Computed values

La4Ni4Ge2AsP [Imm2, orthorhombic], uniaxially strained by +2.4% along [010] by r²SCAN → longest center-to-vertex distance in the P coordination polyhedron 2.314 Å, avg. transverse strain ε_T -0.610 %
Hf4Mn2Fe3Co3 [R-3m, rhombohedral] by PBEsol → bulk modulus 188 GPa
HfSe3 [P2_1/m, monoclinic], -3% (001) biaxial strain by LDA → volume 21 Å³/atom
Ru2RhCo4Ni [P4/mmm] by PBEsol (remark: without LO-TO splitting) → highest-frequency Γ mode without LO–TO splitting 263 cm-1
Y2Ir4InGe3 [P-4m2] by PET-OMat-S (machine-learned potential) → c44 34.00 GPa, ν_VRH 0.390, speed of sound (longitudinal, polycrystalline) 4.106 km s⁻¹, polycrystalline shear wave velocity 1.744 km s⁻¹, Debye temperature (elastic) 220.5 K
Fe3MnCo2Ni6 [Pm, monoclinic] by PBEsol → avg. NN distance at the Mn site (12 neighbors) 2.495 Å
IrCoNi4Al6 [I4mm] by HSEsol → calculated E_gap 0.0 eV
ZrSnPtS6 [P3m1, trigonal], under biaxial strain of +1% in the (0001) plane, other dimensions fixed by LDA → m_h* (harmonic average over directions) 2.318 m_0